Computed values

Formula & System & Method & Remark & Result \\
\hline
thermal ALD of Ni2Al3 on Al-terminated Ni2Al3(10-11) from NiCp(NO), then Al(CH3)2Cl, then H2 & doses: 10 Pa for 2 s then 100 Pa for 10 s then 100 Pa for 10 s, with 5 s purges & a mean-field microkinetic model on optB88-vdW//rev-vdW-DF2 (worse than guessing on published processes) & this model missed its lab check; growth from the precursor alone may be false; the model has no sink for the precursor's carbon, so any that stays limits growth; saturation is unsure, as dense layers rebuild the surface; the cycles deposit an excess of the co-reactant's metal, with solid AlN favoured; the co-reactant alone keeps depositing its own metal & net growth per cycle (GPC) of Al at 400 °C 3.7 atoms/nm²; net growth per cycle (GPC) of Ni at 400 °C 0.00 atoms/nm² \\
tin substituted for silicon at the (113) twin boundary in C54-structured TiSi$_{2}$ & on the Si site 3.5 Å from the boundary plane, 1 solute atom per 0.72 nm², a < b < c setting & r²SCAN & not checked against measurements & E$_{seg}$ relative to a substitutional site in bulk TiSi$_{2}$ (negative if bound) -0.11 eV \\
an extra Sr atom in organosilicate glass (SiCOH) with one methyl group to three Si & charge +2, mean over cells & HSE06 on r2SCAN geometries & not checked against measurements; the glass is a bond-switching model & E$_{m}$ (10 Å, from lowest-energy site) 1.17 eV \\
amorphous ternary oxide containing indium and zinc in a mole ratio of 1 to 2 & O atom (bonded to 1 In and 3 Zn; 3.17 Å from the defect) at interstitial H (charge -1; as a hydroxyl; nearest metals Zn at 2.2 Å, Zn at 2.5 Å, Zn at 2.6 Å, In at 2.8 Å and In at 2.9 Å) & r²SCAN & not checked against measurements; a learned potential made the glass; it may ionize in a larger cell; metals trap two of the electrons, and in HSE06 such forms are almost never as stable as charge +1; without the cell's charged background, about 0.2 eV higher per unit of positive charge; with the core hole its sign may differ & O 1s XPS binding energy shift (initial-state approximation) referenced to the mean of all O sites in the defect-free film -0.48 eV; initial-state O 1s core-level binding energy shift relative to the same atom in the defect-free structure -0.54 eV \\
Al-doped CdTe (F-43m, 4.5×10²⁰ cm⁻³, 3.12% of Cd sites substituted) & regular array of uncharged dopant atoms, r2SCAN+rVV10-optimized cell of the undoped host, spin-orbit effects omitted & r²SCAN & not checked against measurements & number of delocalised electrons contributed per dopant 1 \\
H/GaN(000$\bar{1}$) & reaction Zn(C2H5)2(g) + H* → ZnC2H5* + C2H6(g) (exchange with a surface group; the molecule's C atom bonds to the surface group's H atom, and the rest of the molecule stays on the surface) at a surface N atom, 0.75 ML H coverage, 1.05 nm² surface cell & transition-state theory on HSE06-D3(BJ)//r2SCAN+rVV10 & not checked against measurements & log₁₀ of the rate of crossing the barrier from the gas, per free site, in s⁻¹, at p = 1 Torr and T = 700 °C 1.6; log₁₀ of the rate of crossing the barrier from the gas, per free site, in s⁻¹, at p = 1 Torr and T = 900 °C 1.5; log₁₀ of the rate of crossing the barrier from the gas, per free site, in s⁻¹, at p = 1 Torr and T = 1100 °C 1.4; log10[k(700 °C)/s⁻¹], starting from the adsorbed state 6.8; log10[k(900 °C)/s⁻¹], starting from the adsorbed state 7.8; log10[k(1100 °C)/s⁻¹], starting from the adsorbed state 8.5 \\
substitutional beryllium on an nickel site in a-Ni$_{55}$W$_{45}$ & averaged over the different sites & RPBE on r2SCAN geometries & not checked against measurements; a learned potential made the glass; only 2 sites gave a value; sites were chosen for an easy hop of the host's atom & impurity–vacancy binding energy with a neighboring V_Ni (positive values mean attraction) -0.06 eV; E$_{m}$ into a neighbouring V_Ni 0.97 eV \\
corundum (Al$_{2}$O$_{3}$) & C on the Al site complexed with Ca on the Al site, ground-state structure at each charge state q & HSE06 & the supercell may bias an open shell's anisotropy; not checked against measurements & thermodynamic transition level ε(0/-1) relative to the valence band maximum at a hydrostatic volumetric strain of -1.5% 5.292 eV; thermodynamic transition level ε(0/-1) relative to the valence band maximum at a hydrostatic volumetric strain of +1.5% 5.230 eV; CTL (0/-1) referenced to the valence band edge, +2% in-plane biaxial strain on (001) 4.784 eV; (0/-1) charge transition level above the VBM at -1% strain under uniaxial stress along [100], most favorable defect orientation 5.301 eV; (0/-1) charge transition level above the VBM at +1% strain under uniaxial stress along [100], most favorable defect orientation 5.129 eV \\
gaseous OMCTS & name: octamethylcyclotetrasiloxane & binary-encounter-Bethe (BEB) theory on G0W0 levels//ωB97X-D3(BJ) & not checked against measurements & electron impact energy at maximum σ$_{ion}$ 74 eV \\
a Si dangling bond (backed by two C and one N) near the interface of nitrided SiO2 on 4H-SiC(11-20) & 0.6 Å into the 4H-SiC from interface 1, total charge 0, reaction: Si• + H2O → Si-OH + H & r²SCAN & one path at one site in one model; the bonds that change differ from those named; the reactants have a lower arrangement; not checked against measurements & initial-state energy relative to the isolated neutral dangling bond and gas-phase H$_{2}$O -0.13 eV \\
In-Ga-Zn oxide (amorphous, 2:1:2 metal atomic ratio) & O atom (bonded to 3 In at 2.10 to 2.18 Å), sample 5, generated by quenching, no defect introduced & r²SCAN & such values missed their lab check; a learned potential made the glass & C_Q(¹⁷O) 3.98 MHz; η$_{Q}$ 0.58 \\
wurtzite AlN & Ir on the Al site, charge -2, spin 1, about C3v symmetry, nucleus: Al with 4 N at 1.84 to 1.92 Å, 2.76 Å from the atom with the most spin, mean of 3 alike & PBEsol on HSE06 geometries & - & aluminum-27 nuclear quadrupole coupling eQV_zz/h -4.47 MHz; integrated spin magnetization in the atom's Voronoi volume 0.020 electrons \\